Ga6PAs4Sb (P3m1, no. 156) / GFN1-xTB (tight binding) / volume 24.5 Å^3/atom
ScGaAl2N4 (Pmm2, no. 25) / PBEsol (remark: without LO-TO splitting) / highest optical phonon frequency at Γ 696 1/cm
CoSbTe (P213) / r2SCAN / electron band mass 1.58 m0
TiTaN (P4/nmm, no. 129) / mBEEF / average DOS within approximately ±0.2 eV of the Fermi level 0.427 states/eV per atom
Bi4O4TeS (Cmmm, no. 65) / HSE06 / formation energy per atom -0.83 eV per atom
Rh3Mg2In (P4/mmm, no. 123) / HSE06 / average DOS within approximately ±0.2 eV of the Fermi level 0.324 states/eV per atom
Zn2STe (P3m1, no. 156), -1.5% uniaxial strain along [0001] / r2SCAN / volume 23.8 Å^3/atom
Cd3ZnTe4 (P-4m2, no. 115) / r2SCAN / calculated smallest direct gap 1.236 eV